{"compound": "am-Ga₂O₃", "system": "Ga atom (bonded to 4 O; 3.67 Å from the defect) at an O vacancy holding one H (charge -1; as H on metal; the missing O was bonded to 4 Ga; nearest metals Ga at 1.2 Å, Ga at 1.5 Å, Ga at 3.2 Å, Ga at 3.4 Å and Ga at 3.4 Å)", "method": "r2SCAN", "remark": "not checked against measurements; a learned potential made the glass; metals trap two of the electrons, and in HSE06 such forms are almost never as stable as charge +1; without the cell's charged background, about 0.2 eV higher per unit of positive charge; with the core hole its sign may differ", "Ga 1s BE shift (initial state only) vs. mean Ga BE of the defect-free film [eV]": -0.22, "initial-state contribution to the Ga 1s binding energy shift, referenced to the same atom with no defect present [eV]": -0.04}